Pb2ZrTiO6 [R3m], O-site Se, on the 9b site with 1 Ti + 1 Zr neighbours at a mean 2.05 Å by DFT (r2SCAN) → Bader charge of the Se atom in charge state +6 1.40 e, Bader charge of the Se atom in charge state 0 -0.99 e
the aqueous cleavage of the Si-Cl bond of Si(SiH3)3-Cl (a cluster model of silicon after a halogen's etch) by OH⁻, 4 further explicit waters, etchant at 1 mol/L, an alternative to the lowest path found, direct path with no adduct by ωB97M-V/SMD//B3LYP-D4 (remark: this method missed its lab check; rough, as a constrained structure stands in for a saddle) → Gibbs free energy barrier at 25 °C (largest rise from the reactants or any preceding minimum) 32.0 kJ/mol
4H-SiC, pair made of C-site O and C-site N, on the hexagonal site of C and the quasi-cubic site of C, net spin 0 μB at charge +1 and 1 μB at charge 0, in a metastable form at charge +1 by HISS (remark: one charge is never the lowest (negative U); one vibration describes it poorly; from an extrapolated curve; such barriers missed their lab check, and real ones can be far lower) → classical electron trapping barrier from configuration-coordinate potential energy curves, defect charge +1 before capture 0.15 eV, E_b (Marcus), electron capture, q = +1 0.10 eV
amorphous In-Ga-Zn oxide (In:Ga:Zn = 3:2:1), O atom (bonded to 3 In and 2 Zn; 2.32 Å from the defect) at an O vacancy (charge 0; the missing O was bonded to 2 In, 1 Ga and 1 Zn; nearest metals In at 1.7 Å, Ga at 1.8 Å, Zn at 2.2 Å, In at 2.4 Å and In at 3.4 Å) by DFT (r2SCAN) (remark: such values missed their lab check; a learned potential made the glass; the sign means little, as η is near 1) → ¹⁷O C_Q -1.74 MHz, asymmetry parameter η of the electric field gradient tensor 0.91